Calculated properties

crystal; symmetry; theory; remark; net magnetization [μB per atom]
orthorhombic silver(I) tellurate; #60; r2SCAN meta-GGA; -; 0.00
Y2CoMnO6; P21/c; HSE06 hybrid DFT; -; 0.60
triclinic Fe10Pt17Al3; #2; r2SCAN meta-GGA; -; 1.20
triclinic Ba23Sr6CuO30; #1; r2SCAN meta-GGA; the magnetic order is undecided; 0.02
tetragonal Li7Ge2B3O12; #82; B3LYP; -; 0.00
Nb9Ga4C8; R-3m; r2SCAN meta-GGA; -; 0.00
AgNiO2; C2/m; r2SCAN meta-GGA; the magnetic order is undecided; 0.25
monoclinic Mo3NiPt2; #11; r2SCAN meta-GGA; -; 0.00
Li4CaMg2Si2N6; P-1; HSEsol; -; 0.00
PdTe3; R-3m; r2SCAN meta-GGA; -; 0.00
orthorhombic BaCdSiSe4; #43; r2SCAN+rVV10; -; 0.00
orthorhombic Cr2MoO6; #60; r2SCAN+U; the magnetic order is undecided; 0.67